Computed values

SOGGA11-X gives Ba3SrS2H4 (Cm) (remark: doubtful: it includes the strain energy of another functional's geometry) a Ba2SH2–Sr2SH2 mixing energy (P-3m1 endmembers as reference) of 11.96 meV atom⁻¹.